Simulation summary

- KPuVO5 [C2/c]: r²SCAN c-axis hole effective mass 2.2 m0
- trigonal KTmGeCl6 [P312]: r2SCAN+rVV10 ab-plane hole mass 9.6 m0, c-axis hole effective mass 7.2 m0
- hexagonal CsV3O6(TeO3)2 [P63]: r²SCAN ab-plane hole mass 3.7 m0
- monoclinic K2AcPuSe4 [P2/m]: r2SCAN+rVV10 hole mass along the b-axis 1.1 m0, a-axis hole effective mass 3.3 m0, hole effective mass mh* normal to the (001) plane 17 m0
- monoclinic VSe3 [P21/m]: r2SCAN+rVV10 hole mass along the b-axis 0.95 m0, mh* (3° from c) 1.7 m0, hole effective mass at 3° from the normal to the bc plane 7.5 m0
- Rb2TiO3 [Cmce]: r²SCAN hole mass along the b-axis 24 m0, c-axis hole effective mass 42 m0
- (ClF2)(AsF6) [C2/c]: r2SCAN+rVV10 hole effective mass at 6° from [101] 15 m0, hole effective mass at 6° from [10−1] 16 m0, hole mass along the b-axis 20 m0
- tetragonal La5InTe8 [I-4]: r2SCAN+rVV10 ab-plane hole mass 0.56 m0, c-axis hole effective mass 2.2 m0
- orthorhombic RbCaZrF7 [Cmcm]: r²SCAN hole mass along the b-axis 4.6 m0, a-axis hole effective mass 12 m0
- NiCrSbO6 [P42nm]: r2SCAN+U ab-plane hole mass 1.7 m0
- rhombohedral HgGa4As4S [R3m]: r²SCAN ab-plane hole mass 0.27 m0, c-axis hole effective mass 1.2 m0
- rhombohedral ScH2Cl [R-3m]: r2SCAN+rVV10 ab-plane hole mass 0.050 m0, c-axis hole effective mass 26 m0
- Tl3Br2Cl [Immm]: r2SCAN+rVV10 hole mass along the b-axis 0.41 m0, a-axis hole effective mass 0.45 m0, c-axis hole effective mass 0.47 m0
- monoclinic MgSnF4 [C2/c]: r²SCAN valence-band hole effective mass at an angle of 5° to the reciprocal axis c* 1.9 m0, hole mass along the b-axis 2.8 m0, mh at 5° to [100] 5.7 m0
- orthorhombic Ca3PbTe4 [Cmmm]: r2SCAN+rVV10 a-axis hole effective mass 0.58 m0, c-axis hole effective mass 1.2 m0, hole mass along the b-axis 20 m0
- SrCaMg2F8 [I-4]: r²SCAN ab-plane hole mass 12 m0, c-axis hole effective mass 10 m0
- monoclinic NaSn2SbCl8 [P2/m]: r2SCAN+rVV10 hole effective mass at 4° from [10−1] 0.44 m0, hole mass along the b-axis 0.86 m0, hole effective mass at 7° from [101] 0.92 m0
- rhombohedral Fr3Cu3As2 [R-3m]: r2SCAN+rVV10 ab-plane hole mass 1.3 m0, c-axis hole effective mass 1.0 m0
- triclinic C12H11N3O7 [P-1]: r2SCAN+rVV10 hole effective mass mh* at 4° from the b* axis 8.7 m0, mh at 2° to [100] 15 m0
- KSiF5 [Imm2]: r²SCAN a-axis hole effective mass 9.1 m0, hole mass along the b-axis 21 m0
- monoclinic K2PbPuTe4 [P2/m]: r2SCAN+rVV10 mh at 2° to [100] 0.54 m0, hole mass along the b-axis 1.7 m0, valence-band hole effective mass at an angle of 2° to the reciprocal axis c* 11 m0
- orthorhombic cesium sulfamate (CsNH2SO3) [Pnma]: r²SCAN a-axis hole effective mass 31 m0, hole mass along the b-axis 36 m0
- tetragonal Mg6ZnVO8 [P4/mmm]: r2SCAN+U ab-plane hole mass 2.6 m0
- RbMg(NH)(NH2) [Pnma]: r2SCAN+rVV10 hole mass along the b-axis 0.69 m0